DFT results

rev-vdW-DF2 predicts that an antiparallel bilayer of H-WTe2 on SnS2 sliding from AbC AcA to AbC BaB stacking (stacking notation starts at the bottom, capitals mark anions, common in-plane lattice imposed on the layers) (remark: not checked against measurements; rough, as the gap is nearly or fully closed; sensitive to the choice of valence shells) has an interlayer binding energy (in AbC AcA stacking) of 21.52 meV/Å², a sliding barrier (out of AbC AcA stacking) of 38.02 meV per unit cell, a sliding barrier per area (out of AbC AcA stacking) of 3.395 meV/Å², a ΔE$_{slide}$ out of the AbC BaB stacking configuration of 5.74 meV per unit cell and a peak interlayer shear stress (out of AbC AcA stacking) of 656 MPa.

DD-r2SCAN gives the Re$_\text{Al}$ defect in α-Al$_2$O$_3$ (R$\bar{3}$c) (total spin moment of 0 μB in the +4 charge state and 1 μB in the +3 charge state) (remark: an unsure charge correction) a ΔQ (+4/+3) of 1.25 amu^½ Å and a maximum displacement of any atom between the q = +4 and q = +3 geometries of 0.12 angstrom.

ωB97M-V/SMD//B3LYP-D4 with no outer waters predicts that the aqueous equilibrium [Ti(OH)4(H2O)2] + C6H15NO3 ⇌ [Ti(C6H13NO3)(OH)2] + 4 H2O (ligand, in any protonation state: triethanolamine) (remark: not checked against measurements, and ωB97M-V/SMD's mean absolute error on binding constants is 9.3 log units) has a logarithmic equilibrium constant log K at 25 °C of 14.2 and a standard Gibbs free energy change for the reaction at 25 °C of -80.8 kJ/mol.

HSE06 gives regular network La-O bond near the interface of a-HfO$_2$ with an a-La$_2$O$_3$ overlayer (0.9 Å into the amorphous HfO2 from interface 1, total charge 0, reaction: La-O + H2 → La-H + H-O) (remark: one path at one site in one model; the H2 is bound to the site; not checked against measurements) a forward barrier height of 0.45 eV, an E$_{TS}$ − E$_{FS}$ of 0.36 eV and a reaction energy ΔE$_r$ (E$_{FS}$ − E$_{IS}$) of 0.09 eV.

HSE06//r2SCAN+rVV10 gives the removal of one surface atom as ZrF4(g) on restructured clean m-ZrO$_2$(001) after adsorption of 8.4 HF molecules per nm² (simulation cell with a 1.07 nm² cross-section parallel to the surface) (remark: not checked against measurements; a rebuilt layer, which a real surface needn't reach; an upper bound) an energy cost of removal at the easiest site found, with any ligands abstracted from the surface of 3.01 eV.

transition-state theory with Eckart tunneling on PBE0-D3(BJ)//ωB97X-D3(BJ) predicts that the gas-phase protolysis Ir(cod)Cp + HCOOH → Ir(HCOO)(cod) + CpH (cod: 1,5-cyclooctadiene) (remark: the same calculation in ωB97M-V missed its lab check on rates; part of the path wasn't followed, so the barrier may be higher) has a log10 of the bimolecular rate constant in cm³/(molecule·s) at 100 °C (high-pressure limit) of -28.7, a log10 of the bimolecular rate constant in cm³/(molecule·s) at 200 °C (high-pressure limit) of -25.8, a log10 of the bimolecular rate constant in cm³/(molecule·s) at 300 °C (high-pressure limit) of -23.9 and a log10 of the bimolecular rate constant in cm³/(molecule·s) at 400 °C (high-pressure limit) of -22.6.

HSE06 ΔSCF on r2SCAN geometries gives an In atom (with a share of the trapped electrons; neighbours O at 2.12, 2.16, 2.30 and 2.32 Å; nearest metal Ga at 2.66 Å; 1.63 Å from the defect) at an O vacancy holding one H (charge -1; as H on metal; the missing O was bonded to 1 In, 1 Ga and 2 Zn; nearest metals In at 1.6 Å, Ga at 1.6 Å, Zn at 2.5 Å, Ga at 2.9 Å and Zn at 2.9 Å) in amorphous In-Ga-Zn oxide (In:Ga:Zn = 1:1:2) (remark: not checked against measurements; a learned potential made the glass; metals trap two of the electrons, and in HSE06 such forms are almost never as stable as charge +1; without the cell's charged background, about 0.2 eV higher per unit of positive charge) a ΔBE(In 3d) relative to the In mean in the defect-free film of -0.45 eV.

HSE06 on r2SCAN geometries predicts that a Ga atom (bonded to 4 O; 3.85 Å from the defect) at interstitial H (charge -1; as a hydroxyl; nearest metals In at 2.5 Å, Zn at 2.6 Å, In at 2.7 Å, In at 2.7 Å and Zn at 2.8 Å) in amorphous multicomponent oxide with In, Ga and Zn cations in a mole ratio of 1:2:1 (remark: such values missed their lab check; a learned potential made the glass; it may ionize in a larger cell; metals trap two of the electrons, and in HSE06 such forms are almost never as stable as charge +1; includes a lasting rearrangement of the glass) has a ⁷¹Ga quadrupole coupling C_Q (eQV_zz/h) of 23.2 MHz.

HSE06 predicts that substitutional B on the Si site with added H near the Si$_4$O$_5$N$_2$/Si(001) interface (located in Si, interface 1 at a distance of 3.5 Å) (remark: one site in one model) has a net spin magnetic moment in charge state 0 of 0.00 μB.

r2SCAN+rVV10 gives initially clean ZrN(100) after adsorption of 28.6 F atoms per nm² (simulation cell with a 0.84 nm² cross-section parallel to the surface) (remark: a rebuilt layer, which a real surface needn't reach; its electronic state is in doubt; the slab may be too thin) a Q$_{Bader}$ (mean) of added F bound to 2 Zr of -0.75 e and a mean length of the F-Zr bonds formed by added F with Zr coordination number 2 of 2.123 angstrom.

r2SCAN predicts that a Ga atom (bonded to 4 O; 2.81 Å from the defect) at an O vacancy (charge 0; the missing O was bonded to 2 Ga and 1 Zn; nearest metals Ga at 1.6 Å, Zn at 1.7 Å, Ga at 2.8 Å, Zn at 3.0 Å and Ga at 3.2 Å) in amorphous Ga-Zn oxide (Ga:Zn = 1:1) (remark: not checked against measurements; a learned potential made the glass; with the core hole its sign may differ) has a Ga 1s BE shift (initial state only) vs. mean Ga BE of the defect-free film of 0.34 eV and an initial-state Ga 1s core-level binding energy shift relative to the same atom in the defect-free structure of 0.19 eV.

PBE0-D3(BJ)//ωB97X-D3(BJ) gives the gas-phase ion-pair formation e⁻ + BBr3(NHMe2) → BBr2(NHMe2)⁺ + Br⁻ + e⁻ (remark: not checked against measurements) a thermochemical threshold at 0 K of 6.19 eV.